First-principles data

PBE gives the Mn-Pd-Zn compound Mn$_2$PdZn (P4/mmm) (under biaxial strain of -1.2% in the (001) plane) (remark: not the ground state) a computed band-gap energy of 0.00 eV.
PBE+D3(BJ) gives ordered NbMoSe$_{2.5}$Te$_{1.5}$ (Pm) (+0.8% axial strain in the [001] direction) an average DOS within approximately ±0.4 eV of the Fermi level of 0.443 states/eV per atom, an E$_{strain}$ of 0.168 meV atom⁻¹ and a uniaxial normal stress (compression negative) of 0.382 GPa.